According to B3PW91, ordered Al0.25In0.75Sb (P-43m, no. 215) (remark: doubtful: it includes the strain energy of another functional's geometry) has a mixing energy relative to InSb and AlSb in the F-43m structure of 4.646 meV/atom.